Task: estimate the r2SCAN+rVV10 result for Mg3RhGa2 (Immm, orthorhombic).
Answer: atomic volume 17.7 A^3/atom